Calculated properties

[r2SCAN] TaNb2C2HS [P-3m1], (0001) surface: specific surface energy = 0.04 J m⁻²